First-principles data

With DFT-LDA, we obtain for InAu6Sb (space group #139) an E_f of -0.1 eV atom⁻¹. Calculations on BiSnPd2Au (space group #156) with HSE06 hybrid DFT (remark: doubtful: it includes the strain energy of another functional's geometry) yield an E_f of -0.1 eV atom⁻¹. Calculations on MgNaSbCl6 (space group #149) with BLYP yield an E_f of -1.7 eV atom⁻¹. Calculations on Pb2SSe (space group #123) with AM05 yield an E_f of -0.5 eV atom⁻¹. With DFT-LDA, we obtain for Ga2CuS4 (space group #164) (remark: doubtful: it includes the strain energy of another functional's geometry) an E_f of -0.6 eV atom⁻¹. With r2SCAN meta-GGA, we obtain for Pd4HfScSi2 (space group #38) an E_f of -0.9 eV atom⁻¹. Calculations on PNO2F6 (space group #12) with rev-vdW-DF2 yield an E_f of -1.9 eV atom⁻¹. Calculations on Zr2CoSb (space group P21/m) with DFT-LDA (remark: doubtful: it includes the strain energy of another functional's geometry) yield an E_f of -0.6 eV atom⁻¹. Calculations on Ta2NiSi2 (space group P4/mbm) with PET-OMat-S (machine-learned potential) yield an E_f of -0.5 eV atom⁻¹. Calculations on Hg2Mg2S3Se (space group #12) with SevenNet-0 (machine-learned potential) yield an E_f of -0.7 eV atom⁻¹. Calculations on SnBiCu6 (space group #187) with DFT (PBEsol) yield an E_f of 0.1 eV atom⁻¹. With r2SCAN+SOC, we obtain for InAl4P2As3 (space group I-4m2) an E_f of -0.6 eV atom⁻¹. Calculations on InNi2Y (space group #194) with HSE06 hybrid DFT (remark: doubtful: it includes the strain energy of another functional's geometry) yield an E_f of -0.5 eV atom⁻¹. Calculations on AuBGeS4 (space group #82) with WC (remark: doubtful: it includes the strain energy of another functional's geometry) yield an E_f of -0.3 eV atom⁻¹. With SCAN, we obtain for MgSn2O3 (space group #31) (remark: doubtful: it includes the strain energy of another functional's geometry) an E_f of -1.7 eV atom⁻¹. Calculations on CdPbSSe (space group #10) with OFR2 (remark: doubtful: it includes the strain energy of another functional's geometry) yield an E_f of -0.6 eV atom⁻¹.